{"formula": "tetragonal Cd2SnSiP4", "sg": "I-42m, No. 121", "xc": "MACE-MPA-0 (machine-learned potential)", "bulk modulus K [GPa]": 69}
{"formula": "tetragonal NbW intermetallic", "sg": "P4/nmm, No. 129", "xc": "PBEsol", "bulk modulus K [GPa]": 248}
{"formula": "monoclinic Ba4AsSe2Br", "sg": "P2/m, No. 10", "xc": "PET-MAD-S 1.6+D3(BJ) (machine-learned potential)", "bulk modulus K [GPa]": 36}
{"formula": "monoclinic CsK3Au2Bi2 intermetallic", "sg": "Pm, No. 6", "xc": "PBEsol", "bulk modulus K [GPa]": 16}
{"formula": "monoclinic HfTaTi2N2 (hafnium tantalum titanium nitride)", "sg": "Pm, No. 6", "xc": "PBEsol", "bulk modulus K [GPa]": 224}
{"formula": "orthorhombic CaYZn4 intermetallic", "sg": "Immm, No. 71", "xc": "PBEsol", "bulk modulus K [GPa]": 62}
{"formula": "rhombohedral In3Al2P2Sb3", "sg": "R3m, No. 160", "xc": "PBEsol", "bulk modulus K [GPa]": 51}
{"formula": "tetragonal Li5PS", "sg": "P4/mmm, No. 123", "xc": "PBEsol", "bulk modulus K [GPa]": 43}